Calculated properties

With GLLB-SC, we obtain for ZnPSeS$_{2}$ in C2/m, No. 12 a mean electron mass of 0.27 m_e.